First-principles data

| Crystal | Method | Remark | Result |
|---|---|---|---|
| gaseous AsI2 | PBE0-D3(BJ) | - | total dipole moment 0.77 D; ε_HOMO -6.39 eV; computed E_LUMO − E_HOMO 2.87 eV; zero-point energy (ZPE) 3.4 kJ mol⁻¹; absolute entropy at 298 K (standard state) 337 J/(mol K); harmonic IR peak position of the most intense band 247 cm-1 |
| loss of one B atom from adsorbed BBB to the Al/Rh-terminated RhAl(110) surface, leaving B2* and B* | harmonic transition-state theory on RPBE//rev-vdW-DF2 | the barrier may be too low, as DFT didn't follow the whole path | log10 of the forward rate constant in s⁻¹ at 200 °C -0.4; log10 of the forward rate constant in s⁻¹ at 300 °C 1.9; log10 of the forward rate constant in s⁻¹ at 400 °C 3.6; log10 of the backward rate constant in site⁻¹ s⁻¹ at 300 °C and unit coverages 7.0 |